Simulation summary

When an In atom (bonded to 5 O and 1 H; to 6 O without the defect; 2.12 Å from the defect) at an O vacancy holding one H (charge -1; as H on metal; the missing O was bonded to 1 In and 3 Zn; nearest metals Zn at 2.0 Å, Zn at 2.2 Å, In at 2.2 Å, Zn at 2.4 Å and Zn at 3.2 Å) in amorphous In-Ga-Zn oxide (In:Ga:Zn = 2:1:3) is calculated with r2SCAN meta-GGA (remark: not checked against measurements; a learned potential made the glass; it may ionize in a larger cell; metals trap two of the electrons, and in HSE06 such forms are almost never as stable as charge +1; without the cell's charged background, about 0.2 eV higher per unit of positive charge; with the core hole its sign may differ), the initial-state In 1s core-level shift (CLS) from the mean In binding energy in the defect-free film is 0.55 eV and the In 1s binding energy shift without final-state effects, relative to the same atom in the absence of the defect is 0.47 eV.
We ran r2SCAN meta-GGA on an In atom (bonded to 4 O; 3.35 Å from the defect) at interstitial H (charge -1; as a hydroxyl; nearest metals In at 2.4 Å, Ga at 2.6 Å, In at 2.6 Å, In at 2.7 Å and In at 2.8 Å) in amorphous In-Ga mixed oxide with a molar In-to-Ga ratio of 3:1 (remark: not checked against measurements; a learned potential made the glass; it may ionize in a larger cell; metals trap two of the electrons, and in HSE06 such forms are almost never as stable as charge +1; without the cell's charged background, about 0.2 eV higher per unit of positive charge; with the core hole its sign may differ) and found that its initial-state In 1s core-level shift (CLS) from the mean In binding energy in the defect-free film is 0.24 eV and its In 1s binding energy shift without final-state effects, relative to the same atom in the absence of the defect is 0.03 eV.
We ran r2SCAN meta-GGA on an In atom (with a share of the trapped electrons; neighbours O at 2.14, 2.21, 2.25, 2.35 and 2.48 Å; nearest metal In at 2.84 Å; 2.5 Å from the defect) at interstitial H (charge -1; as a hydroxyl; nearest metals In at 2.5 Å, In at 2.5 Å, Zn at 2.5 Å, In at 2.6 Å and In at 2.7 Å) in amorphous 5:1:3 indium-gallium-zinc oxide (remark: not checked against measurements; a learned potential made the glass; it may ionize in a larger cell; metals trap two of the electrons, and in HSE06 such forms are almost never as stable as charge +1; includes a lasting rearrangement of the glass; without the cell's charged background, about 0.2 eV higher per unit of positive charge; with the core hole its sign may differ) and found that its initial-state In 1s core-level shift (CLS) from the mean In binding energy in the defect-free film is 0.05 eV and its In 1s binding energy shift without final-state effects, relative to the same atom in the absence of the defect is -0.03 eV.
We ran r2SCAN meta-GGA on an In atom (bonded to 6 O; 3.58 Å from the defect) at interstitial H (charge +1; as a hydroxyl; nearest metals Ga at 2.4 Å, Ga at 2.5 Å, Ga at 3.2 Å, Ga at 3.2 Å and In at 3.5 Å) in amorphous 2:3:1 indium-gallium-zinc oxide (remark: not checked against measurements; a learned potential made the glass; includes a lasting rearrangement of the glass; without the cell's charged background, about 0.2 eV higher per unit of positive charge; with the core hole its sign may differ) and found that its initial-state In 1s core-level shift (CLS) from the mean In binding energy in the defect-free film is 0.10 eV and its In 1s binding energy shift without final-state effects, relative to the same atom in the absence of the defect is 0.05 eV.
When an In atom (bonded to 6 O; 2.64 Å from the defect) at interstitial H (charge +1; as a hydroxyl; nearest metals Zn at 2.3 Å, Zn at 2.5 Å, Zn at 2.5 Å, In at 2.6 Å and Zn at 2.7 Å) in amorphous In-Zn oxide (In:Zn = 1:2) is calculated with r2SCAN meta-GGA (remark: not checked against measurements; a learned potential made the glass; without the cell's charged background, about 0.2 eV higher per unit of positive charge; with the core hole its sign may differ), the initial-state In 1s core-level shift (CLS) from the mean In binding energy in the defect-free film is 0.11 eV and the In 1s binding energy shift without final-state effects, relative to the same atom in the absence of the defect is 0.11 eV.
When an In atom (neighbours O at 2.12, 2.13, 2.14, 2.18 and 2.22 Å; nearest metal Ga at 3.15 Å; 2.54 Å from the defect) at interstitial H (charge +1; as a hydroxyl; nearest metals In at 2.5 Å, Zn at 2.5 Å, In at 2.6 Å, In at 2.8 Å and In at 3.0 Å) in amorphous In-Ga-Zn oxide (In:Ga:Zn = 4:1:1) is calculated with r2SCAN meta-GGA (remark: not checked against measurements; a learned potential made the glass; without the cell's charged background, about 0.2 eV higher per unit of positive charge; with the core hole its sign may differ), the initial-state In 1s core-level shift (CLS) from the mean In binding energy in the defect-free film is 0.74 eV and the In 1s binding energy shift without final-state effects, relative to the same atom in the absence of the defect is 0.49 eV.
We ran r2SCAN meta-GGA on an In atom (bonded to 5 O; to 4 O without the defect; 3.81 Å from the defect) at an O vacancy (charge +2; the missing O was bonded to 4 In; nearest metals In at 1.8 Å, In at 2.4 Å, In at 2.9 Å, In at 3.0 Å and Zn at 3.2 Å) in amorphous In-Zn mixed oxide with a molar In-to-Zn ratio of 5:1 (remark: not checked against measurements; a learned potential made the glass; without the cell's charged background, about 0.2 eV higher per unit of positive charge; with the core hole its sign may differ) and found that its initial-state In 1s core-level shift (CLS) from the mean In binding energy in the defect-free film is 0.39 eV and its In 1s binding energy shift without final-state effects, relative to the same atom in the absence of the defect is 0.14 eV.
We ran r2SCAN meta-GGA on an In atom (bonded to 5 O; 2.79 Å from the defect) at interstitial H (charge -1; as H on metal; nearest metals In at 1.8 Å, Zn at 2.7 Å, In at 2.8 Å, Zn at 2.9 Å and Zn at 2.9 Å) in amorphous In-Zn mixed oxide with a molar In-to-Zn ratio of 1:5 (remark: not checked against measurements; a learned potential made the glass; usually not the lowest form at this charge; includes a lasting rearrangement of the glass; without the cell's charged background, about 0.2 eV higher per unit of positive charge; with the core hole its sign may differ) and found that its initial-state In 1s core-level shift (CLS) from the mean In binding energy in the defect-free film is 0.13 eV and its In 1s binding energy shift without final-state effects, relative to the same atom in the absence of the defect is -0.07 eV.
When an In atom (bonded to 5 O; to 6 O without the defect; 2.14 Å from the defect) at an O vacancy (charge +2; the missing O was bonded to 3 In and 1 Ga; nearest metals Ga at 1.8 Å, In at 2.1 Å, In at 2.1 Å, In at 2.6 Å and Ga at 3.8 Å) in amorphous In-Ga mixed oxide with a molar In-to-Ga ratio of 2:1 is calculated with r2SCAN meta-GGA (remark: not checked against measurements; a learned potential made the glass; includes a lasting rearrangement of the glass; without the cell's charged background, about 0.2 eV higher per unit of positive charge; with the core hole its sign may differ), the initial-state In 1s core-level shift (CLS) from the mean In binding energy in the defect-free film is 0.34 eV and the In 1s binding energy shift without final-state effects, relative to the same atom in the absence of the defect is 0.11 eV.
When an In atom (bonded to 5 O; 3.75 Å from the defect) at an O vacancy (charge 0; the missing O was bonded to 2 In and 1 Ga; nearest metals Zn at 1.5 Å, Ga at 1.8 Å, In at 2.2 Å, In at 2.4 Å and In at 3.7 Å) in amorphous 1:2:1 indium-gallium-zinc oxide is calculated with r2SCAN meta-GGA (remark: not checked against measurements; a learned potential made the glass; with the core hole its sign may differ), the initial-state In 1s core-level shift (CLS) from the mean In binding energy in the defect-free film is 0.09 eV and the In 1s binding energy shift without final-state effects, relative to the same atom in the absence of the defect is 0.25 eV.
When an In atom (with a share of the trapped electrons; neighbours O at 2.15, 2.16, 2.19 and 2.27 Å; nearest metal Ga at 2.65 Å; 1.77 Å from the defect) at an O vacancy holding one H (charge -1; as H on metal; the missing O was bonded to 1 In and 2 Ga; nearest metals Ga at 1.7 Å, In at 1.8 Å, Ga at 2.2 Å, Ga at 3.2 Å and Ga at 3.3 Å) in amorphous In-Ga mixed oxide with a molar In-to-Ga ratio of 1:5 is calculated with r2SCAN meta-GGA (remark: not checked against measurements; a learned potential made the glass; metals trap two of the electrons, and in HSE06 such forms are almost never as stable as charge +1; without the cell's charged background, about 0.2 eV higher per unit of positive charge; with the core hole its sign may differ), the initial-state In 1s core-level shift (CLS) from the mean In binding energy in the defect-free film is 0.12 eV and the In 1s binding energy shift without final-state effects, relative to the same atom in the absence of the defect is 0.06 eV.
When an In atom (bonded to 4 O; 2.52 Å from the defect) at two interstitial H from a split H2 (charge 0; as one H on metal and a hydroxyl; the metals nearest to either H are Zn at 1.9 Å, In at 1.9 Å, Ga at 2.4 Å, In at 2.5 Å and Zn at 3.2 Å) in low-density amorphous InGaZnO4 (4.75 g/cm³) is calculated with r2SCAN meta-GGA (remark: not checked against measurements; a learned potential made the glass; with the core hole its sign may differ), the initial-state In 1s core-level shift (CLS) from the mean In binding energy in the defect-free film is 0.77 eV and the In 1s binding energy shift without final-state effects, relative to the same atom in the absence of the defect is 1.08 eV.